Calculations on In1 O6 V2 in P-1, triclinic with r2SCAN+U yield an elastic constant (C24) of -12.8 GPa, an elastic constant (C25) of 5.8 GPa, an elastic constant (C26) of 12.9 GPa, an elastic constant (C34) of -18.8 GPa, an elastic constant (C35) of -17.3 GPa and an elastic constant (C36) of 33.8 GPa.